{"formula": "Bi2Pd2Ba (103)", "sg": "#11", "xc": "r²SCAN+rVV10", "surface energy [J/m^2]": 0.81}
{"formula": "Mo8ReS15", "sg": "Cm", "xc": "r²SCAN+rVV10", "V/N [Å³ per atom]": 17.6}